Calculated properties

Crystal  Space group  Theory  Result
Ba6GaBiSb  P-6  r²SCAN  density of states within about 0.4 eV of the Fermi energy 0.973 states/eV per atom; E<sub>mix</sub> (ref. Ba<sub>6</sub>GaSb<sub>2</sub> and Ba<sub>6</sub>GaBi<sub>2</sub>, both P-62m) 0.241 meV atom⁻¹
Y<sub>4</sub>RhAl  F-43m, cubic  PBEsol  isotropic Poisson ratio (VRH) 0.292